r2SCAN meta-GGA gives Si$_{2}$N$_{2}$Te (No. 36) a net moment of 0.00 μB per atom.